At the GGA-PBEsol level, substitutional Ge on the Cu site at the 1/2⟨110⟩ edge dislocation in cubic copper (Fm$\bar{3}$m) (1/2⟨110⟩(111) slip system, dislocation line along ⟨112⟩, one defect every 8.7 Å along the dislocation) shows a nearest-neighbor distance of Ge in the bulk of 2.54 Å and a Löwdin atomic charge on Ge (bulk) of -1.16 e.
At the RPBE level, a Si dangling bond backed by two O and one Si near the SiO$_{2}$/Si(110) interface (1.4 Å into the amorphous SiO2 from interface 1, total charge 0, reaction: Si-H → H in one of that atom's back bonds) (remark: one path at one site in one model; the bonds that change differ from those named; a lower spin state wasn't relaxed; the same calculation in HSE06 missed its lab check) shows a forward activation energy of 2.50 eV and a reverse reaction barrier of 0.88 eV.
According to RPBE//rev-vdW-DF2, the reaction CH3O* → HCHO* + H* on Al/Ir-terminated IrAl(110) (remark: not checked against measurements) has a reaction energy with each species adsorbed separately of 0.13 eV.
At the RPBE on r2SCAN+rVV10 geometries level, Nb adatom on free-standing 1L 1H-WS$_{2}$ with a V_W + 3V_S defect complex of adjacent sites, cut from the upper face (remark: not checked against measurements; leaving the opening costs more; this method shows no barrier at that structure) shows an activation energy for passing through the sheet from above, starting from the landing site of -0.01 eV.
At the PBEsol on rescaled r2SCAN geometries level, the Ga-In pair (Ga on Ag's site and In on Ag's site) in Ag (Fm-3m) (108-site supercell, 4.14 Å apart, on lattice sites 4.11 Å apart, sharing 4 host neighbours) (remark: the same calculation in r2SCAN missed its lab check on indium's pairs in Cu and Ag; may not be converged with the k-mesh) shows an E$_{b}$ (positive if bound) of -0.050 eV.
At the r²SCAN level, a Zn atom (bonded to 4 O; 2.88 Å from the defect) at an O vacancy (charge +2; the missing O was bonded to 1 In, 2 Ga and 1 Zn; nearest metals Ga at 2.3 Å, In at 2.4 Å, Ga at 2.5 Å, Ga at 2.8 Å and Zn at 2.9 Å) in InGaZnO$_{4}$ with an amorphous structure (remark: such values missed their lab check; a learned potential made the glass) shows a C_Q(⁶⁷Zn) of 33.7 MHz and a η$_{Q}$ of 0.29.
At the r²SCAN level, titanium diffusion via vacancies in cubic molybdenum (Im$\bar{3}$m) (substitutional on the Mo site, paired with V_Mo) shows a Bader charge of Ti in the lowest-energy configuration of 1.21 e, a magnetic moment of the titanium atom in the minimum-energy configuration of 0.0 Bohr magnetons, a relaxation volume in the lowest-energy state of -6.2 Å³ and a closest Ti-Mo contact in the lowest-energy structure of 2.74 Å.
According to r²SCAN, boron replacing silicon next to sodium at an interstitial site in alpha-quartz silica (charge +1, C1 symmetry, local vibrational mode: the highest of 4) (remark: its lab check passed, but had no case like this) has a harmonic vibrational frequency of 1398 cm⁻¹ and a harmonic LVM frequency for ¹⁰B instead of ¹¹B at the defect B site of 1440 cm⁻¹.
At the r2SCAN+rVV10 level, Si2H6 adsorbed on Si0.5Ge0.5(100)-(2×1), with one Cl on each dimer atom (coverage 0.82 per nm², intact) (remark: not checked against measurements; one random arrangement of the alloy; at best metastable, as a reacted form is lower in r2SCAN+rVV10) shows an adsorption energy, negative when adsorption is favourable of -0.23 eV.
According to HSE06 on r2SCAN+rVV10 geometries, In-doped zinc-blende AlN (41.7% of cations replaced) (stress-free, Al$_{28}$In$_{20}$N$_{48}$ SQS supercell, one configuration) (remark: not checked against measurements) has an energy referenced to the wurtzite polymorph of 12.0 meV per formula unit.
At the DD-r2SCAN level, germanium replacing titanium in anatase (titanium dioxide) (ground-state configuration in each charge state) (remark: not checked against measurements) shows a P$_{min}$ (q = 0), lowest principal value of the elastic dipole tensor P$_{ij}$ (P > 0 for expansion) of -4.3 eV, a median of the three elastic dipole tensor eigenvalues for the defect with charge 0 (positive when the crystal tends to expand) of -4.3 eV and a largest principal value of the elastic dipole tensor in charge state 0 (positive for lattice expansion) of -2.9 eV.
At the PBEsol on r2SCAN+rVV10 geometries level, LaLuO$_{3}$ crystallized in a perovskite lattice (epitaxial (001) film, +3% in-plane biaxial strain, P21/m symmetry, axes a$_{pc}$ ≤ b$_{pc}$) (remark: not checked against measurements) shows a site-averaged aa component of the La Born effective charge tensor of 4.30 e, an average Z*$_{bb}$(La) of 3.75 e, a mean lanthanum Born dynamical charge along c of 4.26 e, a site-averaged aa component of the Lu Born effective charge tensor of 3.77 e, an average Z*$_{bb}$(Lu) of 3.79 e and a mean lutetium Born dynamical charge along c of 3.88 e.
At the GGA-PBEsol level, B20 CoSi(001)/TiN(111) CSL heterointerface (Ti-terminated TiN) with interstitial H (solute coverage 1 atom per 1.15 nm², 6:15 coincidence cell, 0° rotation, TiN strained 1.5% and -2.4%) (remark: the same calculation in r2SCAN missed its lab check; an idealized interface, with no sites tried inside the TiN; the interface was relaxed in a higher electronic state; the conductor would break within itself first) shows a change in Griffith work of interfacial separation per solute atom (Rice-Wang, negative if embrittling), solute on the CoSi fracture surface of 0.01 eV.
According to PBE0-D3(BJ)/SMD//B3LYP-D4 with 12 explicit outer waters, the proton dissociation step [Cd(C$_{2}$H$_{3}$N$_{3}$)(H$_{2}$O)$_{5}$]^2+ <=> [Cd(C$_{2}$H$_{2}$N$_{3}$)(H$_{2}$O)$_{5}$]^+ + H^+ in water (ligand, in any protonation state: 1,2,4-triazole) (remark: the same calculation in ωB97M-V/SMD missed its lab check; the method's mean absolute error on like measurements is 2.2 log units) has an acidity constant pK_a at 25 °C of 6.3.
At the RPBE//rev-vdW-DF2 level, the reaction Cu(hfac)2(g) + 4 AlH3(N(CH3)3)(g) → CuAl2(s) + 2 AlH2(hfac)(g) + 4 N(CH3)3(g) + 4 H2(g) (hfac: hexafluoroacetylacetonate) (remark: this method missed its lab check, putting depositions too far uphill) shows an electronic energy change of the reaction, ΔE of -3.93 eV, a reaction Gibbs energy at 200 °C with all gaseous species at partial pressures of 1 bar of -7.26 eV, a reaction Gibbs energy at 300 °C with all gaseous species at partial pressures of 1 bar of -7.89 eV and a reaction Gibbs energy at 400 °C with all gaseous species at partial pressures of 1 bar of -8.53 eV.
At the PBE0-D3(BJ) level, the gas-phase reaction SeClI → SeCl + I (remark: spin-orbit coupling is treated only roughly) shows a BDE at 298 K of 161.7 kJ/mol and an entropy of reaction at 298 K and 1 bar of 107 J/(mol K).